DFT results

At the B3LYP-D4/C-PCM level, the first transition state in the aqueous cleavage of the Zn-O bond of Zn(OH)(H2O)2-OIn(OH)2(H2O) (a cluster model of an oxide of In, Ga, Zn or Sn, such as IGZO or ITO) by HF (3 further explicit waters, etchant at 1 mol/L, a path on which the metal first binds the new group; at this point: Zn-F forms) shows a bond angle between the attacking and departing groups of 82 °.